DFT results

Calculations on BaNdCuO₂(BO₃) [P4bm] with DFT (r2SCAN) (remark: 4f moments left out) yield a net magnetic moment μ of 0.00 μ_B/atom. Calculations on Fe₅Be₆Zn₂ [R3̄m] with DFT-PBEsol (remark: the magnetic order is undecided) yield a net magnetic moment μ of 0.64 μ_B/atom. With DFT (r2SCAN), we obtain for V₆CoNi [Pm3̄] a net magnetic moment μ of 0.00 μ_B/atom. With DFT (r2SCAN), we obtain for ThTcSi [P4/nmm] a net magnetic moment μ of 0.00 μ_B/atom. With DFT (r2SCAN), we obtain for Ir2SiO6 [P-421m] a net magnetic moment μ of 0.00 μ_B/atom. With DFT (r2SCAN), we obtain for CuMoO₄ (copper molybdate) [Cmcm] a net magnetic moment μ of 0.00 μ_B/atom. Calculations on MgHg₄Zn₃S₈ [P4̄] with r2SCAN+rVV10 yield a net magnetic moment μ of 0.00 μ_B/atom. Calculations on NaLiS [P6̄2m] with r2SCAN+rVV10 yield a net magnetic moment μ of 0.00 μ_B/atom. With r2SCAN+rVV10, we obtain for ZrMo₂O₇ [P2₁] a net magnetic moment μ of 0.00 μ_B/atom. Calculations on CoC (cobalt monocarbide) [P3̄m1] with r2SCAN+rVV10 (remark: the magnetic order is undecided) yield a net magnetic moment μ of 0.91 μ_B/atom. Calculations on RuOs2O6 [P42/mnm] with DFT (r2SCAN) (remark: the magnetic order is undecided) yield a net magnetic moment μ of 0.01 μ_B/atom. Calculations on GaPa₄Se₃ [Pm3̄m] with DFT (r2SCAN) yield a net magnetic moment μ of 0.20 μ_B/atom.